DFT results

At the HSE level, interstitial H near the HfO<sub>2</sub>/GaAs(110) interface (1.9 Å into the GaAs from interface 2, the lower (110) face of GaAs against HfO2, bonded to 1 As + 1 Ga at charge +1, bonded to 1 Ga at charge -1, Fermi level at the VBM of GaAs, against H2 molecules) (remark: one site in one model; not checked against measurements) shows a formation energy of the 0 charge state of 1.83 eV.
According to r2SCAN on r2SCAN+rVV10 geometries, an F atom (in F2HOTi; bonded to Ti; accepting an H bond from O; one of 2 alike) of the adsorbed product of the step O-TiF3* + H2O → O-TiF2(OH)* + HF (earlier: TiF4 binds at O-H and loses F as HF) on (001)-oriented anatase TiO<sub>2</sub> after surface hydroxylation (4.7 × 10¹⁴ terminal OH groups/cm²) (adsorbate coverage of 0.78 per nm²) (remark: the real surface's full reconstruction is left out; the product may have lower forms) has a Bader charge on F in the ground state of -0.68 e, a final-state partial charge on F from Bader analysis, including the charge of the core hole of 0.03 e, a Bader electron gain ΔN of the adsorbate in response to core ionization (overestimates the transferred charge) of 0.30 and an initial-state F 1s CLS range over like atoms (max − min) of 0.28 eV.
At the LAK on r2SCAN geometries level, an O atom (bonded to 3 Ga at 1.85 to 2.02 Å) in amorphous In-Ga oxide (In:Ga = 2:1) (defect-free, quenched sample 3) (remark: such values missed their lab check; a learned potential made the glass) shows a C_Q (e²qQ/h) of ¹⁷O of 3.73 MHz.
According to PBEsol on r2SCAN geometries, substitutional Li on the W site in amorphous W<sub>64</sub>B<sub>20</sub>N<sub>16</sub> (averaged over the different sites) (remark: not checked against measurements; a learned potential made the glass; only 2 sites gave a value; sites were chosen for an easy hop of the host's atom) has an impurity–vacancy binding energy with a neighboring V_W (positive values mean attraction) of 0.34 eV, a ΔE‡ for the hop into a neighboring W vacancy of 0.23 eV and a relative activation energy for vacancy hopping vs W (barrier difference less binding) of -0.83 eV.
According to B3LYP-D4/C-PCM with no outer waters, [Pt(NH<sub>3</sub>)<sub>2</sub>(OH)<sub>4</sub>] in water (octahedral, spin multiplicity 1) has a length of the Pt–ammine bond of 2.071 Å, a d<sub>min</sub>(Pt–OH) of 2.004 Å and a Pt–OH bond length (max) of 2.021 Å.
According to transition-state theory on HSE06//r2SCAN+rVV10 with r2SCAN+rVV10's prefactor, a single Na adatom on 1L-MoS<sub>2</sub> (remark: the same calculation in r2SCAN+rVV10 missed its lab check on barriers; the program warned about an electronic state) has a surface-diffusion hop rate per path, lowest-barrier direction, 25 °C of 3.2e+10 s⁻¹ and a surface-diffusion hop rate per path, lowest-barrier direction, 100 °C of 7.7e+10 s⁻¹.
According to r2SCAN on r2SCAN+rVV10 geometries, a free-standing (001) film of 6 cation layers cut from monoclinic (P21/c) Hf0.5Zr0.5O2 (Hf and Zr in alternate planes, 2×1 cell, bare, doped with 1 Sr for Hf and 1 O vacancy per 53 Å² cell, dopants in the middle layers) (remark: not checked against measurements) has an E<sub>sol</sub> (from rock-salt SrO, releasing m-HfO<sub>2</sub>) of 1.165 eV per Sr.
At the r²SCAN level, an In atom (bonded to 5 O and 1 H; to 5 O without the defect; 1.93 Å from the defect) at interstitial H (charge -1; as H on metal; nearest metals Zn at 1.6 Å, In at 1.9 Å, Zn at 2.2 Å, In at 3.2 Å and In at 3.2 Å) in non-crystalline In-Zn oxide of metal composition In:Zn = 1:1 (remark: not checked against measurements; a learned potential made the glass; usually not the lowest form at this charge; without the cell's charged background, about 0.2 eV higher per unit of positive charge; with the core hole its sign may differ) shows an In 1s binding energy shift in the initial-state approximation, relative to the In mean in the pristine film of -0.04 eV and an initial-state In 1s core-level binding energy shift relative to the same atom in the defect-free structure of -0.38 eV.
According to ωB97M-V//ωB97X-D3(BJ), the gas-phase ligand exchange RhF6 + SiH3N(CH3)2 → Rh(N(CH3)2)F5 + SiH3F (remark: not checked against measurements; spin-contaminated) has a heat of reaction ΔH at 298 K of -376.7 kJ/mol, a free enthalpy of reaction Δ<sub>r</sub>G at 100 °C and 1 bar of -376.4 kJ/mol, a free enthalpy of reaction Δ<sub>r</sub>G at 200 °C and 1 bar of -376.1 kJ/mol, a free enthalpy of reaction Δ<sub>r</sub>G at 300 °C and 1 bar of -375.8 kJ/mol and a free enthalpy of reaction Δ<sub>r</sub>G at 400 °C and 1 bar of -375.4 kJ/mol.
At the harmonic transition-state theory on RPBE//rev-vdW-DF2 level, the reaction NiCp(NO)* → Ni(Cp)* + NO* on Al-terminated NiAl(100) (remark: an adsorbate's ring lies on the surface, and has nearly left its metal; it probably has a faster way to split; no saddle, as the path falls straight to the products) shows a base-10 logarithm of the forward reaction rate constant in s⁻¹ at 200 °C of 12.3, a base-10 logarithm of the forward reaction rate constant in s⁻¹ at 300 °C of 12.3 and a base-10 logarithm of the forward reaction rate constant in s⁻¹ at 400 °C of 12.4.
At the rev-vdW-DF2 level, the reaction CH3C(CH2)(CH3)N* → CH3C(CH2)CH3* + N* on Mo(110) precovered with 23.2 B per nm² (1.12 nm² cell) shows a stretched C-N bond length in the TS geometry (bond breaking) of 2.45 Å, an imaginary frequency of the transition state (magnitude, rigid slab) of 96 cm⁻¹, a net atomic Bader charges summed over the adsorbate in the transition state of -1.84 e and an E<sub>ZPE</sub>(TS) − E<sub>ZPE</sub>(IS) of -0.11 eV.
According to HSE06+D3(BJ)//r2SCAN+rVV10, Rh/Ge(100)-p(2×2) (single adatom, clean surface with buckled dimers) (including reactions with the surface) (remark: the same calculation in r2SCAN+rVV10 missed its lab check; an atom lies within the surface; it reacts with the surface, and a lower structure may well be missing) has a binding energy relative to the free atom (positive = bound) of 5.29 eV.
According to HSE, substitutional palladium on the silicon site (Pd<sub>Si</sub>) in β-Si<sub>3</sub>N<sub>4</sub> (P6<sub>3</sub>/m) (charge 0, spin 1, about C1 symmetry, nucleus: Si with 4 N at 1.71 to 1.75 Å, 2.89 Å from the atom with the most spin) (remark: the ground state is unsure; the isotropic part lacks core polarization) has a ²⁹Si a<sub>iso</sub> of 6.51 MHz and an axial component b of the ²⁹Si hyperfine tensor (A∥ = a + 2b) of -0.45 MHz.
At the PBEsol at r2SCAN's lattice level, a defect pair of substitutional titanium on the hafnium site and substitutional nitrogen on the oxygen site (Ti<sub>Hf</sub>–N<sub>O</sub>) in o-HfO<sub>2</sub> (Pca2<sub>1</sub>) (charge +3, at a 3-fold site of O, C1 symmetry, local vibrational mode: the only one) (remark: its lab check passed, but had no case like this; the structure may be metastable in r2SCAN) shows a harm. freq. of 944 cm⁻¹.
At the DD-PBE0 + transition-state theory with r2SCAN prefactors level, H_i in a-In-Ga-Zn-O (In:Ga:Zn = 1:4:1) (174-atom cell, configuration 6) (remark: a learned potential made the glass; the activation energy is too high, to judge by measurements) shows an activation energy for defect diffusion (charge +1, 100–400 °C) of 1.35 eV and a log10 D<sub>0</sub> (cm²/s), q = +1, 100–400 °C of -1.2.
At the HSE level, Be on Al's site next to Ti on Al's site in wurtzite AlN (P63mc) (charge +1, spin 1/2, about Cs symmetry, nucleus: N with 4 Al at 1.89 Å, 2.89 Å from the atom with the most spin) shows a ¹⁴N Fermi contact hyperfine constant of 3.55 MHz, a ¹⁴N anisotropic hyperfine constant b (A∥ = a + 2b) of 2.53 MHz, a ¹⁴N quadrupole coupling constant e²qQ/h of 0.22 MHz, an asymmetry parameter of the electric-field-gradient (EFG) tensor of 0.26, a N↑ − N↓ in the atom's Voronoi cell of 0.043 electrons and a s-orbital spin population in the atom's PAW sphere of 0.002 electrons.
According to r2SCAN ΔSCF, a defect pair of substitutional sulfur and substitutional oxygen (S<sub>C</sub>–O<sub>C</sub>) in C (Fd-3m) (charge +2, atom: O with 3 C at 1.52 Å, part of the defect) (remark: such values missed their lab check; one k-point can split like atoms by about 0.3 eV) has an O 1s binding energy minus that of interstitial oxygen in charge state 0 of 3.60 eV, an initial-state contribution to the O 1s core-level shift relative to interstitial O in charge state 0 of 4.89 eV and a core-hole screening contribution to the O 1s binding-energy shift with respect to the oxygen interstitial with charge 0 of -1.29 eV.
According to LAK on r2SCAN geometries, an O atom (bonded to 1 In and 2 Ga; to 2 In and 2 Ga without the defect; 2.29 Å from the defect) at an O vacancy holding two H (charge 0; as two H on metals; the missing O was bonded to 2 In and 2 Ga; nearest metals Ga at 1.6 Å, Ga at 1.9 Å, In at 2.9 Å, In at 3.4 Å and In at 3.5 Å) in amorphous phase of In-Ga-Zn-O with 3:2:1 cation stoichiometry (remark: such values missed their lab check; a learned potential made the glass; includes a lasting rearrangement of the glass) has a C_Q (e²qQ/h) of ¹⁷O of 5.03 MHz.
At the LDA on PBEsol geometries level, random substitution of rhodium by molybdenum in Rh (Fm-3m) (N<sub>defects</sub>/N<sub>sites</sub> = 12.0/100) shows a Fermi-level DOS per atom of 1.1 states/(eV atom).
At the rev-vdW-DF2 level, C out-diffusion at the N-terminated ε-TaN(10-11) surface (initial state: most stable subsurface site down to 2.15 Å, final state: most stable surface site, 1.2 C atoms nm⁻²) (remark: not checked against measurements; a host atom moved far off its site; metastable, as a structure with a displaced host atom lies lower; rough, as the saddle is mainly a motion of other atoms) shows a ZPE correction to the activation energy of -0.02 eV and an attempt frequency at 300 °C of 8e+12 s⁻¹.
At the r²SCAN level, a Ga atom (bonded to 4 O; to 5 O without the defect; 2.49 Å from the defect) at interstitial H (charge +1; as a hydroxyl; nearest metals Ga at 2.3 Å, Ga at 2.5 Å, Ga at 2.5 Å, Ga at 2.9 Å and Zn at 3.0 Å) in amorphous In-Ga-Zn oxide (In:Ga:Zn = 2:3:1) (remark: such values missed their lab check; a learned potential made the glass; includes a lasting rearrangement of the glass) shows a NQCC C_Q for Ga-71 of 13.9 MHz and an EFG tensor asymmetry of 0.82.
At the rev-vdW-DF2 level, Ru(tmm)(CO)3 adsorbed on Al-terminated RuAl(100) precovered with 3.1 CH3CH(CH2)CH3 per nm² (1.61 nm² cell, tmm: trimethylenemethane) (remark: this method missed its lab check on clean surfaces) shows a binding energy to the surface (negative if bound) of -0.99 eV and a change in adsorption energy relative to the clean surface (positive = weaker binding) of 0.54 eV.
According to r2SCAN+rVV10, the band of the Si-O stretch of OH bonded to Si (2 modes per cell) at the reacting site before the step O-H* + Hf(NEtMe)4 → O-Hf(NEtMe)3* + HNEtMe on dimerized Si(100)-(2×1) slab with one Si–OH and one Si–H bond per dimer (all Si–OH on the same side of the row) (simulation cell of 1.2 nm²) has a fraction of the band's vibrational character from the assigned motion of 80 %.
According to r²SCAN, Cl on O's site next to interstitial H in monoclinic ZrO2 (P21/c) (charge -1, at a 3-fold site of O, C1 symmetry) has a smallest bond length r(H–Zr) at the defect centre (72-site cell, one-point Brillouin-zone sampling) of 1.948 Å and a net integrated spin magnetization of 1 μ_B.
According to PBE0-D3(BJ)/SMD//B3LYP-D4, the HF/H<sub>3</sub>O⁺-driven Si-O bond-breaking step of SiF<sub>2</sub>-O within the strained SiO<sub>2</sub> model ring SiF<sub>2</sub>O(SiH<sub>2</sub>O), in water (1 M pre-complexed etchant, +3 explicit H2O, associative route, alternative to the lowest route found) (remark: this method missed its lab check; rough, as a constrained structure stands in for a saddle) has a Δ‡G at 25 °C (greatest increase from the reactants or any preceding local minimum) of 34.0 kJ/mol.
According to optB88-vdW//rev-vdW-DF2, HI on Si-terminated tetragonal MoSi<sub>2</sub>(112) with 6.5 preadsorbed I atoms per nm² (A = 1.24 nm²) (remark: the same calculation in rev-vdW-DF2 missed its lab check on clean surfaces; the surface itself rearranges; the layer has a lower arrangement that the search missed) has a binding energy to the surface (negative if bound) of -0.34 eV.
According to HSE06 on r2SCAN geometries, a Ga atom (bonded to 5 O; 2.96 Å from the defect) at interstitial H (charge -1; as a hydroxyl; nearest metals In at 2.5 Å, In at 2.5 Å, In at 2.6 Å, In at 2.8 Å and Ga at 3.0 Å) in non-crystalline In-Ga oxide of metal composition In:Ga = 1:1 (remark: such values missed their lab check; a learned potential made the glass; metals trap two of the electrons, and in HSE06 such forms are almost never as stable as charge +1; includes a lasting rearrangement of the glass) has a NQCC C_Q for Ga-71 of -16.2 MHz.
According to rev-vdW-DF2, the reaction SiH3Cl* → SiH2Cl* + H* on Si-terminated C54-TiSi2(111) precovered with 5.9 I per nm² (1.36 nm² cell) (remark: this method missed its lab check on clean surfaces' barriers; the layer has a lower arrangement that the search missed; the saddle has no imaginary mode on a rigid slab; the surface itself rearranges; the layer rearranges into a higher form than its reference, and a lower one may exist; any barrier to entering the layer is left out) has a transition-state level on the energy profile, with the gas-phase reactant as zero of 0.20 eV.
According to rev-vdW-DF2, an ordered monolayer of C6H6O (R-OH → RO* + ½ H2, R = phenyl) on (110) face of bare tantalum (3.72 molecules/nm², 2 per cell) (remark: this kind of calculation missed its lab check; such tilts were far too large; a ring has leant over, and binds through its carbons) has an average tail tilt angle from the surface normal of 46 degrees.
According to HSE06 on r2SCAN geometries, an H atom (neighbours In at 1.87 Å (which has 5 O), In at 2.08 Å (3 O), In at 2.38 Å (5 O); nearest O at 2.48 and 2.66 Å) at an O vacancy holding one H (charge -1; as H on metal; the missing O was bonded to 3 In; nearest metals In at 1.7 Å, In at 1.9 Å, In at 2.2 Å, In at 3.3 Å and In at 3.7 Å) in amorphous-phase In<sub>2</sub>O<sub>3</sub> (remark: such values missed their lab check, which had only other elements; a learned potential made the glass; the structure isn't a minimum in HSE06; it may ionize in a larger cell; metals trap two of the electrons, and in HSE06 such forms are almost never as stable as charge +1) has a ²H quadrupole coupling constant C_Q of 0.040 MHz and an EFG tensor asymmetry of 0.49.
At the B3LYP-D4/C-PCM with no outer waters level, the aqueous [Y(H<sub>3</sub>SiO<sub>4</sub>)<sub>2</sub>(H<sub>2</sub>O)<sub>6</sub>]⁺ ion (dodecahedral, singlet, ligand bound by 2 O, protonated at O ×6; ligand, in any protonation state: silicate) shows an Y–O(ligand) bond length of 2.213 Å, a shortest Y–O(aqua) bond length of 2.441 Å and an Y–H2O bond length (max) of 2.530 Å.
According to PBE0-D3(BJ) on r2SCAN+rVV10 geometries, the reaction Ga-O + HF → Ga-F + H-O of one molecule with one Ga-O bond in vitreous Ga<sub>2</sub>O<sub>3</sub> (one bond chosen as representative, 1.84 Å long, coordination 5 O at the attacked Ga and 3 Ga at the leaving O, angles to the bond at that O 99° and 129°) (remark: not checked against measurements; a learned potential made the glass; other bonds change too; the search is unsure in glasses with a metal) has an energy of the unreacted molecule adjacent to the bond vs. the isolated molecule and guest-free glass of -0.62 eV.